Computed values

When AlAsGa2P2 [#119] is calculated with GFN1-xTB (tight binding), the bulk modulus B_0 is 65 GPa.
We ran DFT-r2SCAN on SrAg2PbCl6 [R-3] (+1.5% uniaxial strain along [1-100], other dimensions held) (remark: without LO-TO splitting) and found that its ω_max(Γ) is 224 cm-1.
We ran AM05 on ordered GaP0.2As0.8 [#119] and found that its atomic volume is 22.2 Å^3/atom.
When LaYCu2O4 [P-3m1] is calculated with mBEEF, the formation energy per atom is -2.60 eV/atom.
When Al6N5P [P31m] (+2.4% biaxial strain in the (0001) plane) is calculated with DFT-r2SCAN, the lowest zone-center optical phonon frequency (negative if imaginary) is 214.2 cm-1, the lattice thermal conductivity (κ_xx + κ_yy + κ_zz)/3 at 300 K is 54.30 W/m-K, the basal-plane (⊥ c) lattice thermal conductivity at T = 300 K is 50.56 W/m-K, the phonon thermal conductivity along the c-axis at 300 K is 61.78 W/m-K and the average κ_L at 300 K (isotopically pure) is 54.32 W/m-K.
When ScGaN2 [R-3m] (at 7.5 GPa) is calculated with MVS, the theoretical energy band gap is 1.89 eV.
When Hf3O8Sn [#121] (+1.2% (001) biaxial strain) is calculated with mBEEF, the energy relative to the unstrained structure is 4.850 meV atom⁻¹ and the average in-plane stress (σ_xx + σ_yy)/2 (tensile > 0) is 6.413 GPa.
We ran PBEsol+D3 on BSi2As [I-42d] (+1.5% biaxial strain in the (001) plane) and found that its atomic volume is 16.6 Å^3/atom.
When orthorhombic BaO3Ti (under +1.12% shear between [100] and [001]) is calculated with DFT-PBEsol, the lowest zone-center optical phonon frequency (negative if imaginary) is 148.4 cm-1, the average ε_∞ is 5.996 and the isotropically averaged refractive index n(λ → ∞) is 2.449. In the lab, unstrained BaO3Ti (P4mm) shows an electronic permittivity of 5.76 (square of refractive index). In the lab, unstrained BaO3Ti (orthorhombic, Amm2) shows a refractive index of 2.395 (at 589 nm, least principal value).
When GePt2SiTi2 [#115] is calculated with DFT-PBEsol, the Debye temperature from elastic constants is 349.2 K.
When Ag4Ga4Sc3Zr [#12] is calculated with PET-OMat-S (machine-learned potential), the polycrystalline transverse sound velocity is 2.432 km/s and the Debye temperature from elastic constants is 304.3 K.
When Al2N7Sc5 [#166] is calculated with r2SCAN+rVV10 (remark: doubtful: it includes the strain energy of another functional's geometry), the formation energy per atom is -1.99 eV/atom.